Pt2SSe3, sheet by r2SCAN+rVV10 (remark: doubtful) -> hole mass (harmonic mean over directions) 2.620 m_e
cubic rubidium triiodoplumbate [No. 221] by PBE -> hole mass (harmonic mean over directions) 0.152 m_e
Cs2NaAlF6 [Fm-3m], on the lattice of Cs2NaFeF6 by LDA (remark: doubtful) -> hole mass (harmonic mean over directions) 3.476 m_e
Ag2PbO2 [C2/c] by r2SCAN (remark: doubtful) -> hole mass (harmonic mean over directions) 1.031 m_e
rhombohedral InScO<sub>3</sub> [No. 155] by WC (remark: doubtful) -> hole mass (harmonic mean over directions) 1.462 m_e
tetragonal HfZr<sub>2</sub>SnO<sub>8</sub> [No. 121] by TASK (remark: doubtful) -> hole mass (harmonic mean over directions) 1.719 m_e
rhombohedral CuBiBr<sub>4</sub> [No. 166] by MS2 (remark: doubtful) -> hole mass (harmonic mean over directions) 1.443 m_e
monoclinic Hf<sub>2</sub>SSe<sub>3</sub> [No. 8] by PBE -> hole mass (harmonic mean over directions) 0.269 m_e